DFT results

According to DFT (LDA), Ca2O6TiZr (C2/m, #12) (remark: doubtful: it includes the strain energy of another functional's geometry) has a ΔH_mix relative to CaTiO3 (Imma) and CaZrO3 (Imma) of 13.27 meV per atom.